First-principles data

At the transition-state theory on rev-vdW-DF2//r2SCAN+rVV10 level, tricarbonyl(trimethylenemethane)ruthenium adsorbed on a full inhibitor layer of trimethoxy(propyl)silane (bound by Si(nPr)(OMe)3 → SiC6H15O3* + ½ H2; 1.8 per nm²), less one molecule per cell, on clean platinum (111) surface (10 Pa gas pressure, 1.67 nm² cell) (remark: not checked against measurements; with estimated vibrations) shows a common logarithm of the fraction of sites occupied by the intact molecule at equilibrium at 250 °C, disregarding reactions of 0.0.